DFT results

When an H atom (neighbours Ga at 1.64 Å (which has 4 O), Zn at 1.73 Å (4 O); nearest O at 2.48 and 2.54 Å) at an O vacancy with one H 2.9 Å away (charge 0; as H on metal; the missing O was bonded to 1 Ga and 3 Zn; the metals nearest to the vacant site are Zn at 1.7 Å, Zn at 1.9 Å, Ga at 3.4 Å, Zn at 3.4 Å and Ga at 3.6 Å) in amorphous oxide of Ga and Zn in the atomic ratio 1:2 is calculated with r²SCAN (remark: a learned potential made the glass; this form is never the stable one in HSE06), the N_s↑ − N_s↓ in the atom's PAW sphere is 0.003 electrons.
When a surface Zr atom (bonded to 6 O, and to Cl of the adsorbate; 1.3 Å below the adsorbate-free surface's top heavy atom; one of 4 alike) beside reacted GeCl4 (split into Cl3Ge (on O and Zr) and Cl (on Zr)) on clean m-ZrO2(-111) (at a coverage of 0.75/nm²) is calculated with r2SCAN ΔSCF on r2SCAN+rVV10 geometries (remark: its lab check passed, but had no case like this; other products may be lower; less sure for a transition metal in a compound), the Zr 3d5/2 BE shift from the substrate signal is 0.06 eV, the Zr 3d5/2 XPS shift due to initial-state effects, measured from the substrate's own peak is 0.07 eV and the final-state contribution to the Zr 3d5/2 core-level shift relative to the substrate peak is -0.01 eV.
We ran GGA-PBEsol on anatase TiO2 with 1 Er for Ti and 1 Ta for Ti in 16 formula units (lowest arrangement found, stress-free, space group P1) (remark: not checked against measurements) and found that its lowest zone-centre optical mode frequency (48-atom cell, LO–TO splitting neglected) is 50 1/cm and its highest optical phonon frequency at q = 0 (48-atom cell, no non-analytical correction) is 882 1/cm.
When Ti substituting for Si at the Σ3 (112)[1-10] symmetric tilt grain boundary in fluorite CoSi2 (0.96 solute atoms per nm²) is calculated with LAK + Landauer transport (remark: the same calculation in r2SCAN missed its lab check on pure metals' clean boundaries; may not be converged), the impurity-induced excess boundary resistance (resistance × area) is 0.18 fΩ m², the specific resistance is 1.98 fΩ m², the mean electron reflection probability is 61.5 % and the G/A (Landauer) is 0.3105 ×10¹⁵ S/m².
We ran r2SCAN+rVV10 on a free-standing (010) film of 10 cation layers cut from β (C2/m) Ga2O3 (indexed on a 12.2 × 3.0 × 5.8 Å cell, with 3 × (O added as a peroxide) on each face per 69 Å² cell) (remark: not checked against measurements) and found that its longitudinal surface stress along the 5.81 Å edge of the surface cell (negative if compressive) is 2.32 N/m, its surface stress ⊥ 5.81 Å cell edge (+ tensile, − compressive) is -0.64 N/m and its shear surface stress along the 5.81 Å cell edge (absolute value) is 0.21 N/m.
We ran r²SCAN on hexagonal SZn (P63mc) (wurtzite, uniaxial tension along [10-10], all other stress components relaxed) and found that its smallest zinc–sulfur separation at maximum stress between atoms that were neighbours at zero strain is 2.33 Å and its max. Zn-S interatomic distance at max. stress (zero-strain neighbor list) is 2.57 Å.
We ran ωB97X-D3(BJ) on gaseous YCl2(NiPr2)⁺ (doublet, cation of: dichloro(diisopropylamido)yttrium) and found that its E_ZPE is 5.340 eV.
When a nearest-neighbor C(O)–La(Hf) pair in monoclinic HfO2 (P21/c) (O site with 3 Hf ligands, mean bond length 2.08 Å, net spin moment 1 μB when the charge is +2 and 2 μB when it is +1, metastable geometry at charge +1) is calculated with DD-r2SCAN (remark: it has rearranged away from the named sites; one charge is never the lowest (negative U); the host also self-traps holes; such values missed their lab check), the E_em^vert (h⁺ capture, initial q = +1) is 3.34 eV and the vertical photoionization energy for hole emission from charge state +2 is 5.52 eV.
When atomic Zn on Zn-precovered Rh(111) (15.9 Zn/nm²) (cell cross-section 1.57 nm^2) is calculated with RPBE//rev-vdW-DF2 (remark: the same calculation in rev-vdW-DF2 missed its lab check on clean surfaces), the adsorption energy, with more negative values meaning stronger binding is -0.06 eV.
When interstitial Fe diffusion in 3C-CSi (path: the lowest for long-range travel, charge +2) is calculated with r²SCAN (remark: a change of spin could lower the barrier; not checked against measurements), the minimum eigenvalue of ΔP_ij = P_ij(saddle) − ⟨P_ij(ground state)⟩, averaged over orientations, P being the elastic dipole tensor (positive for expansion) is -0.3 eV, the intermediate principal component of the activation elastic dipole, saddle point minus orientation-averaged ground state (positive if it expands the crystal) is 11.3 eV and the largest principal value of the saddle-point elastic dipole tensor relative to the orientationally averaged ground-state dipole tensor (positive for lattice expansion) is 23.4 eV.
We ran r²SCAN on an O atom (bonded to 4 In; 2.78 Å from the defect) at an O vacancy (charge 0; the missing O was bonded to 3 In and 1 Zn; nearest metals In at 2.0 Å, In at 2.2 Å, In at 2.5 Å, Zn at 3.3 Å and In at 3.5 Å) in amorphous In-Zn oxide (In:Zn = 5:1) (remark: such values missed their lab check; a learned potential made the glass; it may ionize in a larger cell) and found that its ¹⁷O quadrupole coupling C_Q (eQV_zz/h) is -2.88 MHz and its EFG asymmetry parameter η is 0.50.
When a nearest-neighbor P(Si)–V(N) pair in beta-N4Si3 (P63/m) (3-coordinate N site, mean N–Si bond length 1.74 Å, spin-only moments 0 μB (charge 0) and 1 μB (charge -1)) is calculated with HISS (remark: one charge is never the lowest (negative U); such values missed their lab check), the photon energy of vertical emission on electron capture at charge 0, if radiative is 0.61 eV, the vertical photoionisation energy for electron release from charge state -1 is 2.85 eV, the E_em^vert (h⁺ capture, initial q = -1) is 3.78 eV and the vertical photoionization energy for hole emission from charge state 0 is 6.02 eV.
We ran HSE on Bi on Al's site in α-Al2O3 (R-3c) (charge +1, spin 1/2, about C3 symmetry, nucleus: O with 3 Al at 1.87 to 2.01 Å and 1 Bi at 2.22 Å, 2.22 Å from the atom with the most spin, mean of 3 alike) and found that its isotropic ¹⁷O hyperfine constant A_iso is -19.7 MHz, its anisotropic part b of the ¹⁷O hyperfine interaction (A∥ = a_iso + 2b) is -10.5 MHz, its ¹⁷O quadrupole coupling constant is 2.39 MHz, its EFG asymmetry parameter η is 0.64, its N↑ − N↓ in the atom's Voronoi cell is 0.058 electrons and its N_s↑ − N_s↓ in the atom's PAW sphere is 0.003 electrons.
When the band of the bend of OH bonded to Si (the lower in wavenumber of 2 such; one mode per cell) at the reacting site after the step O-HfCl3* + iPrOH → O-HfCl2(OiPr)* + HCl (earlier: HfCl4 binds at O-H and loses Cl as HCl) on α-cristobalite SiO2(101) with 4.9 single silanols per nm² (1.6 nm² cell) is calculated with r2SCAN+rVV10 (remark: not checked against measurements; the product may have lower forms), the absolute IR intensity A per cell (E-field perpendicular to the surface) is 100 km/mol.
When the reaction Ru(acac)2(CO)2* → Ru(acac)(CO)2* + acac* on Ru(10-15) precovered with 4.1 CH3 per nm² (1.69 nm² cell, acac: acetylacetonate) is calculated with harmonic transition-state theory on rev-vdW-DF2 (remark: this method missed its lab check on clean surfaces' barriers; DFT didn't follow the whole path; may be too fast, as any rise to the separated fragments isn't counted), the log₁₀ of the forward rate constant k_f (s⁻¹) at 200 °C is 5.3, the log₁₀ of the forward rate constant k_f (s⁻¹) at 300 °C is 6.5 and the log₁₀ of the forward rate constant k_f (s⁻¹) at 400 °C is 7.3.
We ran PBEsol on HSE06 geometries on a nearest-neighbor Au(Si)–Cr(i) pair in diamond cubic Si (Fd-3m) (charge +1, spin 1, about C3v symmetry, nucleus: Si with 4 Si at 2.36 Å, 6.1 Å from the atom with the most spin, mean of 6 alike) (remark: may be spin-contaminated) and found that its N↑ − N↓ in the atom's Voronoi cell is -0.016 electrons.